| formula | method | remark | computed Eg (insulator) [eV] |
|---|---|---|---|
| amorphous Y2Zr2O7 on 4H-SiC | dielectric-dependent PBE0 | a learned potential made the glass | 5.725 |